First-principles data

compound, symmetry, system, theory, remark, defect formation enthalpy ΔH_f [eV]
WMo3SSe7, P3m1, "neutral Mo-on-Se antisite (site 3 of 7), 36-atom cell, from the pure elements", rVV10, -, 4.57
HgScCsF6, "P312, No. 149", "neutral H interstitial, 27-atom cell, chemical potentials of the pure elements", r²SCAN+D3(BJ)-ATM, -, 0.38
MgGa3, Pm-3m, "neutral Ga interstitial, 32-atom cell, Ga-rich", DFT (PBEsol), -, 0.74
In2B2PAs3, "Cm, No. 8", "neutral antisite As on the B sublattice (site 1 of 2), 32-atom cell, chemical potentials of the pure elements", HSE06 hybrid DFT, doubtful: it includes the strain energy of another functional's geometry, 0.51
RhRuZr4, "P4/mmm, No. 123", "neutral missing Rh atom, 24-atom cell, chemical potentials of the pure elements", HSE06 hybrid DFT, doubtful: it includes the strain energy of another functional's geometry, 2.65
Zn3SSe2, P3m1, "neutral S vacancy (site 1 of 2), 36-atom cell, from the pure elements", BLYP, doubtful: it includes the strain energy of another functional's geometry, 3.63
AuAsTe, "P-1, No. 2", "neutral H interstitial, 30-atom cell, chemical potentials of the pure elements", BEEF-vdW, doubtful: it includes the strain energy of another functional's geometry, 0.76
MnZnSnSe4, Imma, "neutral Se interstitial, 28-atom cell, from the pure elements", DFT (PBEsol), -, 1.49
GaNiY, "Pnma, No. 62", "neutral antisite Ni on the Y sublattice, 24-atom cell, chemical potentials of the pure elements", DFT-LDA, doubtful: it includes the strain energy of another functional's geometry, 3.00
ordered In0.625Ga0.375As, "Pm, No. 6", "neutral missing In atom (site 4 of 5), 32-atom cell, chemical potentials of the pure elements", DFT (PBEsol), doubtful, 3.09
Ag2AlAsS4, P1, "neutral He interstitial, 32-atom cell, from the pure elements", MACE-MPA-0 (machine-learned potential), -, -0.01
ordered NbWS2.5Te1.5, "P3m1, No. 156", "neutral antisite Te on the S sublattice (site 5 of 5), 36-atom cell, chemical potentials of the pure elements", HSE06+D3(BJ), doubtful: it includes the strain energy of another functional's geometry, 0.74
Cu4Ni5, "I4/mmm, No. 139", "neutral missing Cu atom, 27-site supercell, μ_Ni at the Ni-rich limit", r2SCAN meta-GGA, -, 1.57
Sc3Y3MgSe8, "R-3m, No. 166", "neutral native Sc interstitial, 30-atom cell, chemical potentials of the pure elements", DFT (PBEsol), -, -0.51
In8Te3Se3S2, Pm, "neutral S-on-In antisite (site 8 of 8), 32-atom cell, from the pure elements", r2SCAN meta-GGA, doubtful: it includes the strain energy of another functional's geometry, 1.94
Al6Sr5, "P-6m2, No. 187", "neutral missing Sr atom (14-fold site), 33-site supercell, μ_Al at the Al-rich limit", HSE06 hybrid DFT, doubtful: it includes the strain energy of another functional's geometry, 1.10
CuTi5Sb2, "C2/c, No. 15", "neutral antisite Sb on the Cu sublattice, 32-atom cell, chemical potentials of the pure elements", HSE06 hybrid DFT, doubtful: it includes the strain energy of another functional's geometry, -2.12
CuNi4Ca2Ge3, "P-4m2, No. 115", "neutral missing Ni atom (site 1 of 3), 30-atom cell, chemical potentials of the pure elements", rMS-RPBEl, doubtful: it includes the strain energy of another functional's geometry, 0.90
CuLaO3, "R-3c, No. 167", "neutral antisite La on the Cu sublattice, 40-atom cell, chemical potentials of the pure elements", DFT (PBEsol), -, -2.96
Pd4AuIn3, P4/mmm, "neutral In-on-Pd antisite (site 2 of 2), 32-atom cell, from the pure elements", r2SCAN meta-GGA, -, 1.31
AlWTi2, "P4/mmm, No. 123", "neutral antisite Al on the W sublattice, 32-atom cell, chemical potentials of the pure elements", vdW-DF-cx, doubtful: it includes the strain energy of another functional's geometry, -0.55
AlFe4W, "F-43m, No. 216", "neutral antisite Al on the W sublattice, 24-atom cell, chemical potentials of the pure elements", r2SCAN meta-GGA, -, -0.65
Bi2OS2, "Cmc21, No. 36", "neutral missing S atom (9-fold site), 30-atom cell, chemical potentials of the pure elements", DFT (PBEsol), -, 2.15
Sn3Ge8Si, "Pmm2, No. 25", "neutral missing Sn atom (next to 2 Si and 2 Sn), 24-atom cell, chemical potentials of the pure elements", N12, doubtful: it includes the strain energy of another functional's geometry, 1.62